a (100) superlattice of anatase TiO2 and GeO2 (3 and 1 cation planes in turn, stress-free) was studied in DFT-LDA (remark: not checked against measurements), where its energy relative to 0.75 anatase TiO2 + 0.25 rutile GeO2 equals 84.3 meV per formula unit.